Simulation summary

gas-phase dissociative electron attachment e⁻ + isoprene → CH3C(CH2)CHCH⁻ + H, parent molecule: 2-methyl-1,3-butadiene
functional: B2GP-PLYP-D3(BJ)//ωB97X-D3(BJ)
remark: not checked against measurements
thermochemical reaction threshold ΔE(0 K): 3.64 eV